Calculated properties

Task: estimate the B2GP-PLYP-D3(BJ)//ωB97X-D3(BJ) result for the gas-phase dissociative electron attachment e⁻ + Si(NEtMe)(OMe)3 → Si(OMe)3⁻ + NEtMe (remark: not checked against measurements).
Answer: thermodynamic energy threshold E_thr at 0 K 3.05 eV

Task: estimate the DFT-HSE06 result for an O vacancy (charge +1; the missing O was bonded to 1 In, 1 Ga and 1 Zn; nearest metals Ga at 1.8 Å, Zn at 1.9 Å, In at 2.4 Å, Zn at 3.3 Å and Zn at 3.4 Å) in amorphous In-Ga-Zn oxide (In:Ga:Zn = 2:1:2) (remark: not checked against measurements; a learned potential made the glass).
Answer: energy with respect to the mean of the two adjacent charge states (positive means this state is never stable) 1.23 eV

Task: estimate the r2SCAN+rVV10 result for the etch step (*O)2SiF2 + HF(g) + HF(g) → (*O)SiF3 + *OH + HF(g) (HF breaking the Si-O back bond, with a second HF as the proton's relay) on OH-terminated a-SiO2, 4.1 OH/nm² (site with one Si atom initially bonded to two F (1.58, 1.58 Å) and two O (1.59, 1.61 Å), 1.45 nm² surface cell) (remark: this method missed its lab check on barriers; one patch of a glass that a learned potential made; one site of one small amorphous model; the reference surface relaxed to a lower form; the surface is metastable, as it has a lower form).
Answer: reaction barrier with respect to the adsorbed reactant 0.77 eV, ETS − E_separated reactants -0.36 eV and barrier for the reverse step, starting from the adsorbed products 0.70 eV

Task: estimate the HSE06 (relaxed in HSE06) result for O interstitial in amorphous InGaZnO4 (cooling rate 270 K/ps) (at a site where it rests at charge 0 as a peroxide ion, with O bonded to Zn at 1.94 Å, Zn at 1.98 Å, and O bonded to Zn at 1.93 Å, In at 2.15 Å, Fermi level at the conduction band minimum, against ½O2) (remark: a learned potential made the glass; not checked against measurements, and a related check on crystals missed; one site in one model).
Answer: energy of formation for charge state 0 1.08 eV, energy of formation for charge state -1 0.39 eV and energy of formation for charge state -2 -0.38 eV

Task: estimate the r2SCAN-D4//ωB97X-D3(BJ) result for the gas-phase dissociative ionization e⁻ + Ti(allyl)Cl3 → TiCl3 + allyl⁺ + 2 e⁻ (remark: not checked against measurements).
Answer: thermodynamic energy threshold E_thr at 0 K 10.15 eV

Q: What does LC-ωPBE-D3(BJ)/SMD//B3LYP-D4 give for hydrolysis of the Si–O bond in the SiO2 cluster model Si(OH)F2-OSi(OH)3 by H2O in aqueous solution (pure water, 3 explicit water molecules added, via the associative pathway) (remark: this method missed its lab check)?
A: The Gibbs free energy of activation ΔG‡ at 25 °C for the greatest climb from the reactants or any previously reached minimum is 42.3 kJ mol⁻¹ and the decadic logarithm of the Eyring–Polanyi rate per bond in s⁻¹ at 25 °C in neat water is 5.4.

Q: What does rev-vdW-DF2//r2SCAN+rVV10 give for the etch step (*Ge)2GeBr2 + HF(g) → (*Ge)GeBr2F + *GeH (HF breaking the Ge-Ge back bond; once the site has reacted with 1 Br2) on Ge(100)-(2×1), with one Br on each dimer atom (1.28 nm² cell) (remark: not checked against measurements; a ligand bridges two atoms, which the equation doesn't show; includes the strain of a crowded layer; other bonds change too)?
A: The reaction energy from separated reactants to product is 0.08 eV.

Q: What does HSE06 on r2SCAN geometries give for an In atom (bonded to 5 O; 2.95 Å from the defect) at interstitial H (charge -1; as a hydroxyl; nearest metals Zn at 2.1 Å, Zn at 2.3 Å, Ga at 2.3 Å, In at 2.7 Å and In at 3.0 Å) in a-InGaZnO (In:Ga:Zn = 2:1:1) (remark: such values missed their lab check, which had only other elements; a learned potential made the glass; it may ionize in a larger cell; metals trap two of the electrons, and in HSE06 such forms are almost never as stable as charge +1)?
A: The quadrupole coupling constant C_Q of ¹¹⁵In is 203 MHz.

Q: What does ωB97M-V/C-PCM//B3LYP-D4 with no outer waters give for the aqueous complexation equilibrium VO2(H2O)4⁺ + C6H8O7 = VO(C6H7O7)(OH)(H2O)⁺ + 3 H2O (ligand, in any protonation state: citrate) (remark: not checked against measurements, and ωB97M-V/SMD's mean absolute error on binding constants is 8.1 log units)?
A: The common logarithm of the reaction equilibrium constant at 25 °C is 4.0.

Q: What does r2SCAN+rVV10 give for a Cl atom (bonded to Si, and to Al of the surface; one of 2 alike) of intact adsorbed SiH2Cl2 on bare AlN(10-10) (coverage 1.08 per nm²) (remark: at best metastable, as a reacted form is lower)?
A: The r(Cl-Si) is 2.08 Å, the Cl(adsorbate)-Al(surface) bond distance is 2.60 Å and the height relative to the topmost heavy atom of the surface before adsorption is 2.4 Å.

Task: estimate the RPBE result for adsorbed atomic Mo on the Mo(310) surface (bcc phase) (in a larger supercell of 156 lattice sites, no surface reconstruction) (remark: the same calculation in r2SCAN missed its lab check).
Answer: activation energy for migration along [001] 1.50 eV and migration energy Em for motion across [001] 2.12 eV

Q: What does ωB97M-V//r2SCAN+rVV10 give for the ligand transfer O* + SOCl2 → O-SOCl* + Cl*, which hands Cl to a top Ti atom (originally bonded to 5 O) on bare rutile TiO2(110) (1.15 nm² cell) (remark: not checked against measurements; sensitive to the slab's thickness)?
A: The E_ads before reaction (negative = bound) is -1.10 eV and the reaction energy from the separated reactants to the product is -2.32 eV.